| compound | symmetry | case | method | remark | result |
|---|---|---|---|---|---|
| tetragonal Au3InSb2 | I4/mmm, No. 139 | - | HSE06 hybrid DFT | - | D(E) averaged from about 0.2 eV below to about 0.2 eV above E_F 0.338 states/eV per atom |
| orthorhombic ordered Sc0.5In0.5N | Pmc2_1, No. 26 | Ti_{Sc} center, on 1 of 8 sublattice sites | r²SCAN+D3(BJ) | - | ΔE_sub 1.11 eV |
| NbWSe4 | Pmma | - | rVV10 | - | D(E) averaged from about 0.4 eV below to about 0.4 eV above E_F 0.524 states/eV per atom; VRH shear modulus G 26.98 GPa; Young's modulus (Voigt–Reuss–Hill average) 68.47 GPa; highest Γ-point phonon frequency of the simulation cell 294.1 cm-1; Poisson's ratio (Voigt–Reuss–Hill average) 0.269 |
| monoclinic Br6ReTl2 | C2/m, No. 12 | sheet, 1 monolayer | r²SCAN+rVV10 | not the ground state | ionization potential (IP) 6.17 eV |
| trigonal CuIn3La3Rh2 | P31m, No. 157 | neutral In_{La} center, 27-atom supercell, referenced to the pure elements | r²SCAN+rVV10 | doubtful: it includes the strain energy of another functional's geometry | E_f 1.71 eV |
| cubic AlMgPdPt | F-43m, No. 216 | - | mBEEF | doubtful: it includes the strain energy of another functional's geometry | formation energy from the elements -1.05 eV atom⁻¹ |
| tetragonal AgBa2O6Sb | I4/m, No. 87 | (100) face, 8.4 Å slab | MS0 | doubtful: it includes the strain energy of another functional's geometry | surface energy γ 0.98 J m⁻² |
| monoclinic Bi3Hf4SbTi8 | Cm, No. 8 | - | GGA-PBEsol | - | formation energy from the elements -0.25 eV atom⁻¹ |
| Fe2RhTi | - | (110) film, around 8 angstroms thick, outermost iron swapped out for cobalt | GGA-PBEsol | - | computed electronic band gap 0.00 eV |
| tetragonal FeMn2Ni2Pd | P4mm, No. 99 | - | BEEF-vdW | - | net spin moment 2.02 μ_B/atom |
| orthorhombic Cd3S2Te | Fdd2, No. 43 | (010) face, 19.2 Å slab | PET-MAD-S 1.6 (machine-learned potential) | - | surface energy γ 0.33 J m⁻² |
| orthorhombic MgS2SeZn2 | Imm2, No. 44 | (100) face, 9.7 Å slab | BEEF-vdW | - | EA 3.82 eV |